Computed values

When Ti2MoNbC4 (P4mm) is calculated with r2SCAN, the volume is 10.5 A^3/atom.
When Tl2HgSiSe4 (I-42m) (+1.5% biaxial strain in the (100) plane) is calculated with PET-OMat-S (machine-learned potential), the volume is 29.3 A^3/atom.
We ran MACE-MPA-0+D3(BJ) (machine-learned potential) on Sc2SiGeSe6 (R3) (-3% biaxial strain in the (0001) plane) and found that its lowest ω_opt(Γ) (< 0 if imaginary) is 80.34 1/cm.
We ran PET-OMAD-S (machine-learned potential) on MoPd3 (Pmm2) (remark: without LO-TO splitting) and found that its highest Γ-point phonon frequency is 229 1/cm.
We ran r2SCAN on CaCd2ZnSe4 (R3m) (remark: without LO-TO splitting) and found that its highest Γ-point phonon frequency is 257 1/cm.
We ran r2SCAN on Ag2CdVTe4 (I-42m) (remark: without LO-TO splitting) and found that its highest Γ-point phonon frequency is 261 1/cm.
We ran PBEsol on Ga4PNSb2 (Amm2) and found that its formation energy is 0.00 eV/atom.
We ran r2SCAN on BaLaCuSe3 (Cmcm) and found that its volume is 28.1 A^3/atom.